First-principles data

We ran PET-OMat-S (machine-learned potential) on orthorhombic HfWPt4 (Pmmm) and found that its shear modulus (Hill average) is 107.3 GPa, its Young's modulus (Hill average) is 280.0 GPa, its Poisson's ratio (Hill average) is 0.304, its longitudinal speed of sound in a polycrystal is 4.423 km/s, its transverse speed of sound in a polycrystal is 2.345 km/s and its elastic Debye temperature is 308.4 K.
When Mg2Zn2S3Te (P3m1) is calculated with DFT-PBEsol, the shear modulus (Hill average) is 19.92 GPa, the Young's modulus (Hill average) is 53.52 GPa, the elastic constant C11 is 83.99 GPa, the elastic constant C12 is 44.17 GPa, the elastic constant C13 is 38.25 GPa and the elastic constant C33 is 106.1 GPa.
We ran SevenNet-0 (machine-learned potential) on tetragonal K2MgCl2I2 (I4/mmm) and found that its shear modulus (Hill average) is 8.31 GPa, its Young's modulus (Hill average) is 21.66 GPa, its elastic constant C11 is 32.73 GPa, its elastic constant C12 is 15.31 GPa, its elastic constant C13 is 10.76 GPa and its elastic constant C33 is 27.76 GPa.
We ran PET-OMat-S+D3(BJ) (machine-learned potential) on trigonal KAsS2 (P-3m1) and found that its shear modulus (Hill average) is 28.69 GPa, its Young's modulus (Hill average) is 72.21 GPa, its elastic constant C11 is 85.28 GPa, its elastic constant C12 is 30.82 GPa, its elastic constant C13 is 29.78 GPa and its elastic constant C33 is 97.41 GPa.
When Y4As3Sb (Cmmm) is calculated with PET-OMat-S (machine-learned potential), the shear modulus (Hill average) is 43.52 GPa, the Young's modulus (Hill average) is 108.0 GPa, the Poisson's ratio (Hill average) is 0.241, the longitudinal speed of sound in a polycrystal is 4.774 km/s, the transverse speed of sound in a polycrystal is 2.788 km/s and the elastic Debye temperature is 310.6 K.
We ran PET-MAD-S 1.6 (machine-learned potential) on tetragonal ScRhGaAl4 (P4/mmm) and found that its shear modulus (Hill average) is 65.80 GPa, its Young's modulus (Hill average) is 160.1 GPa, its elastic constant C11 is 207.2 GPa, its elastic constant C12 is 24.63 GPa, its elastic constant C13 is 51.97 GPa and its elastic constant C33 is 175.7 GPa.
We ran PET-MAD-S 1.6 (machine-learned potential) on tetragonal CaRh4P3 (P4/mmm) and found that its shear modulus (Hill average) is 85.00 GPa, its Young's modulus (Hill average) is 213.6 GPa, its elastic constant C11 is 269.8 GPa, its elastic constant C12 is 128.0 GPa, its elastic constant C13 is 76.98 GPa and its elastic constant C33 is 228.8 GPa.
When InAlGaP2Sb (Cm) is calculated with DFT-PBEsol, the shear modulus (Hill average) is 32.54 GPa, the Young's modulus (Hill average) is 83.30 GPa, the highest zone-centre vibration of the computed cell is 411.8 cm⁻¹, the energy of mixing from InGa2P2Sb and InAl2P2Sb in the Cm structure is 10.80 meV/atom, the Poisson's ratio (Hill average) is 0.280 and the Vickers hardness (empirical estimate) is 4.914 GPa.
We ran SevenNet-0 (machine-learned potential) on trigonal CaInGeH (P3m1) and found that its shear modulus (Hill average) is 11.47 GPa, its Young's modulus (Hill average) is 31.31 GPa, its elastic constant C11 is 61.24 GPa, its elastic constant C12 is 32.65 GPa, its elastic constant C13 is 31.28 GPa and its elastic constant C33 is 41.53 GPa.
When TiO2(B) (C2/m) is calculated with PET-OMAD-S (machine-learned potential), the shear modulus (Hill average) is 61.57 GPa, the Young's modulus (Hill average) is 166.3 GPa, the Poisson's ratio (Hill average) is 0.351, the longitudinal speed of sound in a polycrystal is 8.450 km/s, the transverse speed of sound in a polycrystal is 4.053 km/s and the elastic Debye temperature is 596.1 K. Experiment gives TiO2 (phase not stated) a shear modulus of 111.5 GPa (ceramic, pore-free) and a Poisson's ratio of 0.28 (polycrystal, 298 K). Experiment gives TiO2 (rutile, P42/mnm) a longitudinal speed of sound of 9.15 km/s (polycrystal), a transverse speed of sound of 5.076 km/s (single crystal, 298 K, Hill average from single-crystal constants, Brillouin scattering) and a Debye temperature of 760 K. Experiment gives TiO2 (tetragonal) a Young's modulus of 287 GPa (polycrystal, 293 K).
When orthorhombic TiWGe2Si2 (F222) is calculated with PET-MAD-S 1.6 (machine-learned potential), the shear modulus (Hill average) is 116.8 GPa, the Young's modulus (Hill average) is 279.1 GPa, the Poisson's ratio (Hill average) is 0.195, the longitudinal speed of sound in a polycrystal is 6.095 km/s, the transverse speed of sound in a polycrystal is 3.753 km/s and the elastic Debye temperature is 506.1 K.
When monoclinic Ca2Cd3ZnO6 (C2) is calculated with MACE-MPA-0 (machine-learned potential), the shear modulus (Hill average) is 15.94 GPa, the Young's modulus (Hill average) is 44.58 GPa, the Poisson's ratio (Hill average) is 0.398, the longitudinal speed of sound in a polycrystal is 4.869 km/s, the transverse speed of sound in a polycrystal is 2.002 km/s and the elastic Debye temperature is 247.9 K.